Computed values

C14H19NO4 [P-1, #2] by r2SCAN+rVV10 -> avg. Bader vol. (C) 9.1 Å3, avg. Bader vol. (H) 6.4 Å3, avg. Bader vol. (O) 14.0 Å3, avg. Bader vol. (N) 8.1 Å3
I7Ta3Te [P3m1, #156] by r2SCAN+rVV10 -> avg. Bader vol. (Ta) 16.0 Å3, avg. Bader vol. (Te) 34.4 Å3, avg. Bader vol. (I) 38.6 Å3
EuFe6O34P8Rb7 [P-1, #2] by r2SCAN+U -> avg. Bader vol. (Rb) 27.0 Å3, avg. Bader vol. (Eu) 15.5 Å3, avg. Bader vol. (Fe) 8.3 Å3, avg. Bader vol. (P) 2.8 Å3, avg. Bader vol. (O) 16.1 Å3
CdNb2O9Ra3 [P-3m1, #164] by DFT (r2SCAN) -> avg. Bader vol. (Ra) 24.9 Å3, avg. Bader vol. (Cd) 13.5 Å3, avg. Bader vol. (Nb) 9.1 Å3, avg. Bader vol. (O) 13.3 Å3